{"formula": "Pb2Bi2Fe2ZrTiO12", "sg": "C2, monoclinic", "xc": "PBEsol", "remark": "not the ground state; doubtful", "directionally averaged hole effective mass (harmonic mean) [m₀]": 2.127}
{"formula": "B2 FeAl", "case": "(110) surface plane, 10.3 Å thick film", "xc": "PBEsol", "density of states N(E) averaged over approximately EF ± 0.2 eV [states/eV per atom]": 0.978, "spin polarisation near the Fermi level [%]": -56.54, "maximum atom-resolved spin moment [μB]": 1.849}
{"formula": "layered hexagonal AlN", "sg": "P6_3/mmc, hexagonal", "case": "(0001) surface plane, 8.4 Å thick film", "xc": "HSE06@PBE", "calculated energy band gap [eV]": 4.49, "experiment": "bulk AlN (hexagonal): band gap = 6.2 eV (300 K, direct)"}
{"formula": "FeCo5", "sg": "P-6m2, hexagonal", "case": "Ni(Co) (site 3 of 3), Ni doping level: 20%", "xc": "r²SCAN+rVV10", "density of states N(E) averaged over approximately EF ± 0.4 eV [states/eV per atom]": 0.705, "spin polarisation near the Fermi level [%]": -63.64, "net magnetic moment of the simulation cell (spin only) [μB]": 10.55, "maximum atom-resolved spin moment [μB]": 2.769}
{"formula": "ScTaS6", "sg": "Pm, monoclinic", "case": "freestanding sheet, 1 ML", "xc": "optB88-vdW", "calculated energy band gap [eV]": 0.00}
{"formula": "Mn2FeNi", "sg": "P4mm, tetragonal", "case": "(110) surface plane, 3.5 Å thick film", "xc": "LDA", "density of states N(E) averaged over approximately EF ± 0.2 eV [states/eV per atom]": 1.382, "spin polarisation near the Fermi level [%]": -29.84, "maximum atom-resolved spin moment [μB]": 3.405}
{"formula": "MnCoAlSi", "sg": "F-43m, cubic", "case": "Bi(Si), 1 out of 8", "xc": "PBEsol", "remark": "doubtful", "density of states N(E) averaged over approximately EF ± 0.4 eV [states/eV per atom]": 0.629}
{"formula": "Ga7As4Sb3", "sg": "R3, rhombohedral", "xc": "r²SCAN+SOC", "bulk modulus [GPa]": 63}
{"formula": "vulcanite CuTe", "case": "V(Te)×, 32-atom cell, Te-rich growth conditions", "xc": "r²SCAN+D3(BJ)-ATM", "remark": "doubtful: it includes the strain energy of another functional's geometry", "energy of formation [eV]": 1.33}
{"formula": "WVO4", "sg": "Cmmm", "xc": "PBE", "density of states N(E) averaged over approximately EF ± 0.2 eV [states/eV per atom]": 0.428, "spin polarisation near the Fermi level [%]": 65.87, "maximum atom-resolved spin moment [μB]": 1.670}
{"formula": "alpha-quartz GeO2", "sg": "P3_121, trigonal", "xc": "PBE", "calculated energy band gap [eV]": 3.09, "experiment": "band gap = 6.6 eV (hexagonal, quartz type)"}
{"formula": "HfZrTiSiO8", "sg": "P2", "xc": "r²SCAN", "remark": "doubtful", "directionally averaged hole effective mass (harmonic mean) [m₀]": 2.803}